DFT results

C6H2F4O2 (P21/c) was studied in r2SCAN+D3(BJ), where its computed band-gap energy equals 3.3 eV.
BaRh2Sn (P63/mmc) was studied in LDA+SOC, where its computed band-gap energy equals 0.0 eV.
PdSe (P63/mmc) was studied in vdW-DF3-opt2, where its computed band-gap energy equals 0.0 eV. Experiment gives PdSe (B34, P42/m) a band gap of 0.2 eV (polycrystal, thermal gap, n-type).
Within rev-vdW-DF2, Ge3SSe3Te2 (P3m1) (-3.6% biaxial (0001) strain at constant perpendicular cell length) is found to have a computed band-gap energy of 0.0 eV.
Within mBEEF, NiPt2AgAl4 (Pmmm) is found to have a computed band-gap energy of 0.0 eV.
Within DFT (PBEsol), Ge3Si2C (Cm) (at 6 GPa) is found to have a computed band-gap energy of 0.0 eV.
HfCuIr2Co2Al2 (P-4m2) (under biaxial strain of +1.5% in the (001) plane) was studied in BLYP, where its computed band-gap energy equals 0.0 eV.
Cd2SnPbP3As (P1) (fixed Cd2SnPbP3Sb cell) was studied in rMS-RPBEl, where its computed band-gap energy equals 0.0 eV.
Within HISS, ScB2C (Pmma) is found to have a computed band-gap energy of 0.0 eV.
Within DD-RSH-CAM, Pb2SiO4 (Pnma) (pressure: 2.5 GPa) is found to have a computed band-gap energy of 5.0 eV.
TiSTe (P3m1) (fixed HfSTe cell) was studied in HSE06+D3(BJ), where its computed band-gap energy equals 0.5 eV.
ZrPt3Se6Te2 (P3m1) was studied in HSE06+D3(BJ), where its computed band-gap energy equals 0.0 eV.